Within r²SCAN on HSE06 geometries, Fe on In's site in bixbyite In2O3 (Ia-3) (charge 0, spin 5/2, on the In site with 6 O at a mean 2.19 Å, about C2 symmetry, nucleus: O with 3 In at 2.12 to 2.19 Å and 1 Fe at 2.16 Å, 2.16 Å from the atom with the most spin, mean of 2 alike) (remark: in a test radical the isotropic part was over 25% off the all-electron value) is found to have an isotropic hyperfine interaction with the oxygen-17 nucleus of -8.38 MHz and an anisotropic ¹⁷O hyperfine coupling constant b (A∥ = a + 2b) of -3.22 MHz.

orthorhombic Al$_3$Ni (Pnma, orthorhombic) (0.2 at% Ni above stoichiometry) was studied in PBEsol + dilute-defect thermodynamics (remark: the same calculation in r2SCAN missed its lab check on diffusion in compounds), where its Q$_{eff}$ for Al vacancy-mediated diffusion, ∥ b, 300 °C (E$_f$ + E$_m$) equals 1.85 eV, its Q$_{eff}$ for Ni vacancy-mediated diffusion, ∥ b, 300 °C (E$_f$ + E$_m$) equals 4.13 eV, its sum of effective formation and migration energies for Al interstitial diffusion along b at 300 °C equals 2.76 eV and its sum of effective formation and migration energies for Ni interstitial diffusion along b at 300 °C equals 1.16 eV.

Within rev-vdW-DF2, NH$_3$ adsorbed on O-precovered Rh(111) with 9.9 O atoms per nm² (surface cell area 1.01 nm²) (remark: the layer rearranges into a higher form than its reference, and a lower one may exist; the search may have missed a lower arrangement of the layer) is found to have a net Bader charge of the adsorbate of 0.26 e, an adsorption-induced work function shift Δφ of -0.93 eV and a highest unscaled harmonic adsorbate frequency ω$_{max}$ of 3410 cm^-1.

the CH$_3$CCHC/Ni(111) adsorption system was studied in r²SCAN+rVV10//rev-vdW-DF2 (remark: the same calculation in rev-vdW-DF2 missed its lab check), where its formation energy relative to CH$_4$(g) and H$_2$(g) equals 4.68 eV.

Gadolinium at the carbon position (Gd$_\text{C}$) in 4H-SiC (P6$_3$mc, hexagonal) (substitutional site 2a, coordination number 4 with Si ligands, mean bond length at the site 1.89 Å) was studied in r²SCAN with HSE06 band edges (remark: a further charge may be stable; a charge may not be stable; this method missed its lab check), where its highest thermodynamically stable charge state equals 5 e.

Within RPBE on rescaled rev-vdW-DF2 geometries, inward diffusion of N at the Mo(110) surface (1.8 N atoms/nm², from its most stable site on the surface to that up to 2.15 Å deep) is found to have a zero-point-exclusive overall barrier height of 2.10 eV.

Within HSE06, a fluorine–phosphorus defect pair (F$_\text{i}$–P$_\text{Si}$) in alpha-quartz SiO$_2$ (P3$_2$21, trigonal) (charge +1, spin 1/2, about C1 symmetry, nucleus: O with 2 Si at 1.68 to 1.88 Å, with the most spin) (remark: HSE06, which gave the structure, may spread the hole too far) is found to have an isotropic hyperfine interaction with the oxygen-17 nucleus of -55.8 MHz, an anisotropic ¹⁷O hyperfine coupling constant b (A∥ = a + 2b) of -116 MHz, a ¹⁷O quadrupole coupling constant of -11.5 MHz, a quadrupolar asymmetry parameter η$_Q$ of 0.74, a N↑ − N↓ in the atom's Voronoi cell of 0.740 electrons and an integrated s spin density inside the atomic PAW sphere of 0.012 electrons.

Within one-shot HSE06 on r²SCAN+rVV10 orbitals and geometries, a free-standing ZrO$_2$ slab (parent phase: polar orthorhombic Pca21, orientation: (001), cation layers: 6) (polar axis [001], 2 × (O → NH) per side per 27 Å², surfaces named by the polarization before relaxation) (remark: not checked against measurements) is found to have an E$_{rel}$ of the parent crystal (reference: bulk monoclinic P21/c) of 62.4 meV per cation.